First-principles data

Task: estimate the PBEsol result for the (101̄0) facet of La₆IrCo in No. 148 (7.8 Å film).
Answer: work function 2.75 eV

Task: estimate the r2SCAN+SOC result for CaTi₂In₂Ga₂ in No. 44.
Answer: formation energy -0.39 eV/atom

Task: estimate the HSE06 result for In₂Ga₂PAs₃ in No. 5.
Answer: theoretical widest gap near the Fermi level 1.067 eV and theoretical gap between filled and empty levels 1.067 eV

Task: estimate the vdW-DF3-opt1 result for the (110) facet of CoNiAs in No. 216 (7.6 Å film).
Answer: work function 4.94 eV